DFT results

compound & space group & case & functional & remark & result \\
\hline
Si2Ge3C & Imm2 & [010], [100] shear strain component = +0.75% & SCAN+rVV10 & - & DOS within ~0.2 eV of E_F 0.026 states/eV per atom; strain energy per atom 0.192 meV/atom; stress in shear 0.459 GPa \\
Al2PtMo & P4/mmm & under biaxial strain of -1% in the (001) plane & HSE06 hybrid DFT & without LO-TO splitting & highest-frequency Γ mode without LO–TO splitting 354 cm⁻¹ \\
Co2GaAl & P4/mmm & - & PET-OMAD-S (machine-learned potential) & - & C44 130.2 GPa; Poisson's ratio (Voigt–Reuss–Hill average) 0.290; longitudinal wave speed c_L in a polycrystal 6.174 km/s; polycrystalline transverse sound velocity 3.356 km/s; Debye temperature derived from elastic moduli 496.1 K \\
Ga2InN3 & Imm2 & under biaxial strain of -1% in the (100) plane & GAM & - & calculated minimum direct band gap 0.757 eV \\
TlPF6 & R-3m & under biaxial strain of +1.6% in the (0001) plane & HSE06 hybrid DFT & - & calculated bandgap 7.37 eV \\
TiP2S6 & R3 & - & HSE06+D3 & - & calculated bandgap 2.23 eV \\
PbTl2HgBr4 & C2/m & - & SCAN0 & - & calculated minimum direct band gap 3.796 eV \\
Ca6Si2SO & C2/m & - & DFT (PBEsol) & - & electron effective mass m* 0.22 m0 \\
Al2GaP2As & P3m1 & at 1 GPa & evGW@r2SCAN & - & calculated bandgap 2.24 eV \\
MgO & R3m & lattice fixed to that of ZnO & r2SCAN meta-GGA & - & lowest zone-center optical phonon frequency (negative if imaginary) 118.4 cm⁻¹ \\
VNbF6 & I4/mmm & - & DFT (PBEsol) & - & DOS within ~0.4 eV of E_F 0.522 states/eV per atom; largest atomic spin magnetic moment 1.983 μ_B \\
HfLa2MgO6 & R3 & - & DFT (PBEsol) & - & ρ 7.398 g/cm³; mean NN distance 2.119 Å; cell length a 5.709 Å; c 13.76 Å; mean distance d_avg of the 6 nearest atoms from the Mg site 2.077 Å \\
In3Ni2IrMg3 & P-62m & - & optPBE-vdW & - & DOS within ~0.2 eV of E_F 0.433 states/eV per atom \\
AlMgBa2BO6 & R3m & - & DD-RSH-CAM & - & calculated bandgap 7.11 eV \\
ScSbS2F2 & Pmn2_1 & - & DFT-LDA & doubtful: it includes the strain energy of another functional's geometry & E_f -2.12 eV atom⁻¹ \\
HfSe2 & R-3m & - & optB88-vdW & without LO-TO splitting & highest-frequency Γ mode without LO–TO splitting 211 cm⁻¹ \\